DFT results

## nickel tin oxide NiSnO3 (#148), -2.25% strain along [11-20], no Poisson relaxation
PBEsol+DMFT results
largest lasting moment of a d shell in the paramagnet: 1.885 μB
largest instantaneous moment of a d shell: 1.916 μB

## Mg2ZnNi (P4/mmm)
PBEsol+DMFT results
largest lasting moment of a d shell in the paramagnet: 0.059 μB
largest instantaneous moment of a d shell: 0.852 μB
mass enhancement of the quasiparticles: 1.153

## tantalum vanadium boride TaVB4 (#191), constrained to the ScVB4 lattice
PBEsol+DMFT results
largest lasting moment of a d shell in the paramagnet: 0.356 μB
largest instantaneous moment of a d shell: 1.833 μB
mass enhancement of the quasiparticles: 1.245

## Sr2Li2CoO2S2 (#139)
PBEsol+DMFT results
largest lasting moment of a d shell in the paramagnet: 2.802 μB
largest instantaneous moment of a d shell: 2.848 μB